DFT results

compound  case  method  remark  Bader charge of the O atom (in the top atomic layer) [e]  Bader charge of the O atom (in the fourth atomic layer) [e]
clean (110)-oriented AlAs surface  neutral O atom on As's site, lateral cell area of 1.36 nm²  r2SCAN+rVV10  includes a rearrangement of the surface  -1.86  -1.82